Calculated properties

1T-TiSe2; r2SCAN+rVV10; net moment 0.00 μB per atom
Zr3HfO8 (No. 121); HSE06 hybrid DFT; net moment 0.00 μB per atom